With transition-state theory on optB88-vdW//r2SCAN+rVV10, we obtain for the reaction Mo(PhEt)2 → Mo(PhEt)* + PhEt (Mo(PhEt)2 = bis(ethylbenzene)molybdenum) on a-Si₃N₄ slab terminated by NH₂ (4.3 nm⁻²) and NH (4.3 nm⁻²) (supercell area 1.16 nm², p_gas = 10 Pa) (remark: r2SCAN+rVV10 missed its lab check on sticking probabilities; a lower path may exist; an upper limit; crowded by its periodic images; from a constrained structure, not a true saddle; its edge-sharing tetrahedra may be unusually reactive; one patch of a glass that a learned potential made; the slab has a lower form; with estimated vibrations) an Arrhenius activation energy at 250 °C, relative to the adsorbed state of 1.78 eV and a log10(k/s⁻¹) from the adsorbed state at 250 °C of -6.1. Calculations on the reaction OH* + MeSH → SMe* + H2O (MeSH = methanethiol) on methylated amorphous SiO2 (a model of SiOCH), with 2.8 Si-CH3 and 1.4 OH per nm² (1.45 nm² cell, gas at 10 Pa) with transition-state theory on optB88-vdW//r2SCAN+rVV10 (remark: r2SCAN+rVV10 missed its lab check on sticking probabilities; one patch of a glass that a learned potential made; the slab may have a lower form; with estimated vibrations) yield an Arrhenius activation energy at 250 °C, relative to the adsorbed state of 1.61 eV, a log10(k/s⁻¹) from the adsorbed state at 250 °C of -4.3, a base-10 logarithm of the reverse rate coefficient in s⁻¹ at 250 °C of 4.2 and a log10 of the reaction probability at 250 °C of -14.6.